We ran r2SCAN+rVV10 on ZnTb2Sb4 (P-4m2, No. 115) and found that its formation energy from the elements is -0.81 eV/atom.